First-principles data

Task: estimate the PBEsol result for neutral palladium on the platinum site (site 1 of 2) in Ti5Pt4Pd (P4/mmm) (40-atom supercell, elemental reference states).
Answer: formation energy 0.69 eV